Calculations on Cu$_{10}$AuAg$_{5}$ (space group #71) with r²SCAN yield a formation energy of 0.09 eV per atom.

Calculations on CoRhIrRu$_{2}$ (space group #15) with PET-OMat-S (machine-learned potential) yield a formation energy of 0.06 eV per atom.

Calculations on Ag2HgSiS3Te (space group Cm) with r²SCAN yield a formation energy of -0.34 eV per atom.

Calculations on the ScSeS (110) surface (space group #2) (film 11.5 angstroms in thickness) with HSE06 yield a γ$_{surf}$ of 0.57 J m⁻².

With PBEsol, we obtain for the V$_{\mathrm{F}}^{0}$ defect (8-fold site) in PbLaCsF$_{6}$ (space group #143) (27-atom simulation cell) (remark: doubtful: the cell isn't fully relaxed) a computed largest eigenvalue gap in the neighborhood of the Fermi level of 3.771 eV and a computed gap between the highest occupied and lowest unoccupied levels of 0.247 eV.

Calculations on Ti2IrRh9 (space group P4/mmm) with r²SCAN yield an electronic DOS in a window of about ±0.4 eV centered on the Fermi energy of 0.852 states/eV per atom.

Calculations on the ZnZr$_{2}$Si (010) surface (space group #38) (film 3.8 angstroms in thickness) with PBEsol yield a vacuum work function of 3.84 eV.

With r2SCAN+SOC, we obtain for an isolated sheet of GeBiGaTe$_{4}$ (space group #12) (2L) an ionization potential of 4.82 eV.

Calculations on the ZnCaBa (110) surface (space group #129) (film 10.9 angstroms in thickness) with HSEsol yield a computed VBM–CBM gap of 0.00 eV.

Calculations on Sr$_{3}$Al$_{2}$O$_{6}$ (tristrontium aluminate) (space group #139) with HSE06 yield a computed largest eigenvalue gap in the neighborhood of the Fermi level of 3.677 eV and a computed gap between the highest occupied and lowest unoccupied levels of 3.677 eV. In the lab, Sr3Al2O6 (Pa-3) shows a band gap of 6.3 eV.

Calculations on the Zn$_{2}$HgSe$_{3}$ (010) surface (space group #9) (film 18.5 angstroms in thickness) with OFR2 yield an E$_{vac}$ − E$_{CBM}$ of 4.56 eV.

Calculations on the La$_{\mathrm{Ti}}$ defect in 1T-titanium disulfide (space group #164) (substitution level 1/9) with MACE-MPA-0+D3(BJ) (machine-learned potential) yield an energy of substitution of 0.30 eV.